Simulation summary

When the reaction Si2Cl6* → 2 SiCl3* on Si-terminated CoSi2(111) precovered with 3.4 (Cp) per nm² (slab cell with a surface area of 1.49 nm²) is calculated with rev-vdW-DF2 (remark: the layer rearranges into a higher form than its reference, and a lower one may exist; the search may have missed a lower arrangement of the layer; the barrier may be too low, as DFT didn't follow the whole path; DFT didn't follow the whole path), the length of the breaking Si-Si bond at the TS is 3.04 angstrom, the abs(ν_imag) at the TS, rigid slab is 79 cm⁻¹, the net Bader charge of the adsorbate at the transition state is -1.06 e and the ZPE(TS) − ZPE(reactant state) is -0.05 eV.